| formula | space group | system | method | remark | calculated energy band gap [eV] | measured |
|---|---|---|---|---|---|---|
| ordered Cu$_2$ZnSiSe$_{0.5}$S$_{3.5}$ | Pm, #6 | - | r²SCAN+rVV10+SOC | - | 1.53 | - |
| Cs2SnCl4IBr | I4mm | - | SCAN0 | - | 3.64 | - |
| Ag$_3$SbS$_2$Te$_2$ | C2, #5 | - | HSE | - | 0.79 | - |
| BaLaI$_5$ | C2/c, #15 | - | DD-r²SCANH+SOC | - | 3.79 | - |
| WAl$_3$ | P4/mmm, #123 | - | HSE | - | 0.00 | - |
| WRu | Pmma | - | HSEsol+SOC | - | 0.00 | WRu (phase not stated): band gap = 0 eV (a metal, no gap) |
| ScAuGe | F$\bar{4}$3m, #216 | -0.8% axial strain in the [111] direction | GGA-PBEsol | - | 0.25 | - |
| Fr$_2$CuAgO$_4$ | Amm2, #38 | - | revTPSS | - | 1.18 | - |
| K3RbBr4 | Cmmm | on the lattice of K3RbCl4 | SCAN+rVV10 | - | 5.31 | - |
| ordered In$_{0.75}$Ga$_{0.25}$Sb | I$\bar{4}$2m, #121 | - | HSE | - | 0.30 | - |
| WCo$_3$Al$_2$ | P4/mmm, #123 | -1.5% biaxial strain parallel to (001) | AM05 | - | 0.00 | - |
| CdHg$_2$Se$_2$Te | Imm2, #44 | lattice fixed to that of MgHg$_2$Se$_2$Te | MGGAC | - | 0.75 | - |
| Ti3Al | Pmmn | - | HISS | - | 0.00 | Ti3Al (P63/mmc): band gap = 0 eV (metallic, no gap) |
| AgMgBi | F-43m | at 3 GPa | r²SCAN | - | 0.00 | - |
| ordered Ba$_{0.5}$Ca$_{0.5}$N$_6$ | Pm, #6 | - | r²SCAN | - | 4.13 | - |
| TiW$_2$Ru | Immm, #71 | - | optB88-vdW | - | 0.00 | - |
| LaPdSb | F$\bar{4}$3m, #216 | - | B1WC | - | 0.88 | - |
| W$_3$Ti | Pmm2, #25 | lattice fixed to that of W$_3$Mo | HSE | - | 0.00 | - |
| Bi$_2$Ga$_2$AlSb$_5$ | R3m, #160 | lattice fixed to that of In$_2$Ga$_2$AlSb$_5$ | GGA-PBEsol | - | 0.00 | - |
| NbPtZn | Cmcm, #63 | - | HSE | doubtful: it relaxed to a cell whose proportions differ from the given one's by over 8% | 0.00 | - |
| indium oxide | Pbcn, #60 | +0.75% axial strain in the [010] direction | GW (G0W0 from PBE) | - | 1.83 | unstrained In2O3 (Ia-3): band gap = 2.8 eV (indirect) |
| YTiIr2 | P4/mmm | - | PBEsol+DMFT | - | 0.00 | - |
| CsRb$_2$BiF$_6$ | R3, #146 | +0.5% biaxial strain parallel to (0001) | HSE | - | 6.20 | - |
| K$_2$CdBr$_2$Cl$_2$ | C2/m, #12 | - | DD-r²SCANH | - | 6.38 | - |
| CaSnS$_2$ | P4/nmm, #129 | initialized as orthorhombic Pmn2_1 | r²SCAN | - | 0.64 | - |
| Pb2Ge3 | R3m | on the lattice of Sn2Ge3 | r²SCAN | - | 0.00 | - |
| Cd3STe2 | P-3m1 | - | HSE | - | 0.00 | - |
| La4IrZn3 | P4/mmm | - | BEEF-vdW | - | 0.00 | - |
| HfAg2 | P4/nmm | - | TM | - | 0.00 | - |
| Al$_3$P$_2$As | I$\bar{4}$m2, #119 | +2% biaxial strain parallel to (001) | DD-RSH-CAM | - | 2.08 | - |
| VPd$_2$Zn | P4/mmm, #123 | - | HSE | - | 0.00 | - |
| Fe$_2$GaC | C2/m, #12 | - | r²SCAN | not the ground state | 0.00 | - |